Calculated properties

Formula; Space group; Method; Remark; Result
Ni5BaAs2; Immm; DFT-r2SCAN; -; ΔH_f -0.29 eV atom⁻¹
VLuO4; P4/nbm; r2SCAN shifted to the HSE06 gap; -; "RI at 589 nm (polarization ⊥ c) 2.28; c-axis refractive index at 589 nm 2.47"
Co2AsP; P21/m; DFT-r2SCAN; -; "mean Bader charge on cobalt atoms 0.22 e; mean Bader charge on arsenic atoms -0.17 e; mean Bader charge on phosphorus atoms -0.27 e"
InNaCl2F2; P2/c; DFT-r2SCAN; -; "effective mass of holes at an angle of 8° to [101] 0.92 mₑ; effective mass of holes at an angle of 2° to [10−1] 9.7 mₑ"
ScCaNaF6; P42nm; r2SCAN + spin-orbit coupling; -; "energy separation of the spin-split valence bands 0.00 meV; spin-splitting energy ΔE (CB) 0.00 meV"
NpAcN2I; P21/m; r2SCAN+rVV10; -; "b-axis hole mass m_h,b 1.8 mₑ; hole mass parallel to the c-axis 16 mₑ"
Li4GeSiO6; C2; DFT-r2SCAN; -; "average atomic basin volume of lithium from Bader analysis 2.8 Å^3; average atomic basin volume of germanium from Bader analysis 6.0 Å^3; average atomic basin volume of silicon from Bader analysis 2.6 Å^3; average atomic basin volume of oxygen from Bader analysis 12.6 Å^3"
WZn2SrN4; I-42m; r2SCAN shifted to the HSE06 gap; -; "threshold energy for direct absorption of 1 per micrometer 3.22 eV; calculated blueshift of the absorption onset from the bandgap 0.30 eV; threshold energy for direct absorption of 10 per micrometer 3.45 eV; 589 nm absorption coefficient due to k-conserving transitions 0.00 per μm; ideal solar cell efficiency for a 0.5 μm thick absorber with direct absorption only 2.4 %"
Al4GaAg5Ba2; Amm2; DFT-r2SCAN; -; "unscreened plasma frequency 2.76 eV; Fermi velocity v_F (rms) 4.33 ×10⁵ m/s; electrical resistivity times electron MFP 29.9 ×10⁻¹⁶ Ω m²; lowest Drude plasma frequency 2.73 eV; Drude plasma energy (maximum over directions) 2.81 eV; ρλ along the most favorable axis 28.9 ×10⁻¹⁶ Ω m²"
Cu3VSeS3; R3m; DFT-r2SCAN; -; "mean Bader charge on copper atoms 0.50 e; mean Bader charge on vanadium atoms 1.45 e; mean Bader charge on selenium atoms -0.62 e; mean Bader charge on sulfur atoms -0.78 e"
CuLaCaTeS2; Cmcm; r2SCAN+rVV10; -; "elastic stiffness constant C11 121 GPa; elastic stiffness constant C12 28.6 GPa; elastic stiffness constant C13 11.7 GPa; elastic stiffness constant C22 57.2 GPa; elastic stiffness constant C23 27.2 GPa; elastic stiffness constant C33 84.9 GPa"
Ni3Rb4F10; I4/mmm; r2SCAN+U; -; m_n* parallel to the (001) plane 2.8 mₑ
Al9Pd2Sr; I41/amd; DFT-r2SCAN; -; "reflectivity at 450 nm 66 %; reflectivity at 550 nm 67 %; reflectivity at 633 nm 69 %; reflectivity at 650 nm 70 %"
GaNi8Ge2; C2/m; DFT-r2SCAN; -; "CIE L* 79; CIELAB a* 2; CIELAB b* 7; C* (CIELAB color) 7"
PdTa2S5; C2/m; DFT-r2SCAN; -; "average atomic basin volume of palladium from Bader analysis 17.4 Å^3; average atomic basin volume of tantalum from Bader analysis 12.2 Å^3; average atomic basin volume of sulfur from Bader analysis 22.4 Å^3"
RuPt7; Fm-3m; DFT-r2SCAN; metallic, and in good metals electrons carry most of the heat; "electronic thermal conductivity κ_e at 300 K estimated using the Wiedemann-Franz law 33 W m-1 K-1; ratio of bulk to shear moduli (K/G) 3.71; longitudinal sound velocity 4.20 km/s; shear wave velocity 1.87 km/s; average elastic wave velocity v_m 2.11 km/s; Debye temp. 254 K; minimum lattice thermal conductivity κ_min 0.72 W m-1 K-1"